Simulation summary

* V5Te4 in C2/m: r2SCAN+rVV10 formation energy -0.55 eV/atom
* aluminium phosphate in I-4: r2SCAN formation energy -2.85 eV/atom; vs measured: AlPO4 (phase not stated): formation enthalpy = -1733.8 kJ/mol (single crystal, 298 K)